DFT results

formula & space group & functional & theoretical band gap [eV] \\
\hline
Mn4Fe8CoNi & C2 & r2SCAN & 0.00 \\